Simulation summary

Calculations on the (110) face of cubic InN (10.7 Å thick layer) with DFT (PBE) yield a CBM depth below vacuum of 4.80 eV. In the lab, InN (P63mc) shows an electron affinity of 5.8 eV (approximate value).
With PET-OMAD-S (machine-learned potential), we obtain for the (112̄0) face of MoNbN₂ [P6̄m2] (4.4 Å thick layer) a surface energy of 2.00 J m-2.